Computed values

| Crystal | Symmetry | Functional | Result |
|---|---|---|---|
| Zr-Fe-Ni-Bi compound Zr$_4$FeNiBi$_2$ | Pm | r2SCAN | theoretical density 8.907 g/cc; mean NN distance 2.632 angstrom; unit cell dimension a 5.834 angstrom; unit cell dimension b 3.819 angstrom; c 7.853 angstrom; conventional unit cell angle β 107.0 deg |
| MgSc2Sn2 | P4/mbm | r2SCAN | theoretical density 5.005 g/cc; mean NN distance 2.877 angstrom; unit cell dimension a 7.442 angstrom; c 4.213 angstrom; mean distance d$_{avg}$ of the 9 nearest atoms from the Sn site 2.994 angstrom |
| AlN$_3$P$_2$ | P$\bar{3}$m1 | r2SCAN+D3(BJ) | theoretical density 3.020 g/cc; mean NN distance 1.796 angstrom; unit cell dimension a 3.094 angstrom; c 17.36 angstrom; mean distance d$_{avg}$ of the 3 nearest atoms from the P site 1.800 angstrom |
| Li3AgCl4 | R3m | PBEsol | theoretical density 2.626 g/cc; mean NN distance 2.368 angstrom; unit cell dimension a 3.905 angstrom; c 38.86 angstrom; mean distance d$_{avg}$ of the 4 nearest atoms from the Ag site 2.531 angstrom |